Task: estimate the r2SCAN+rVV10 with HSE06 band edges result for the magnesium silicide (110)/argon(110) heterojunction.
Answer: valence offset (film less substrate) 6.86 eV and conduction offset (film less substrate) -3.01 eV